First-principles data

Task: estimate the RPBE//r²SCAN+rVV10 result for the reaction GeH4(g) → GeH3* + H* (dissociative adsorption) at two neighbouring rebonded atoms at a step's foot (bare Ge and bare Ge) on H-covered Si(001)-(2×1) with rebonded SB step edges, apart from the reacting sites (surface cell area 4.73 nm²) (remark: not checked against measurements).
Answer: reactant adsorption energy (negative if bound) -0.06 eV and reaction energy relative to the separated reactants -1.59 eV

Q: What does ωB97M-V//r²SCAN+rVV10 give for the etch step HCl(g) → Cl (on 1 Hf) + H (on 1 O) (HCl splitting its H-Cl bond, starting over Hf and O) on hydroxylated m-HfO2 (001) surface, bridging OH density 7.6 nm⁻² (surface unit cell of 1.06 nm²) (remark: not checked against measurements)?
A: The reactant adsorption energy before reaction (negative means binding) is -0.31 eV and the reaction energy from the separated reactants to the product is -1.64 eV.